DFT results

At the r2SCAN+rVV10 level, a single Ni adatom at a B step (with a triangular microfacet) of Os(0001) (remark: this method missed its lab check on barriers) shows a hopping barrier on the upper terrace of 0.378 eV, a hopping barrier along the step's foot of 0.535 eV, a barrier for descending the step by a hop, from its upper edge of 0.478 eV and a Ehrlich-Schwoebel barrier by a hop (descent saddle less terrace saddle) of 0.169 eV.